HfPtSe8Zr2 (space group P2/m, no. 10) | r²SCAN+D3(BJ) | lattice constant a 6.135 Å | cell parameter along the b axis 3.767 Å | lattice constant c 12.54 Å | D_calc 6.807 g/cc | average distance from each atom to its closest neighbor 2.616 Å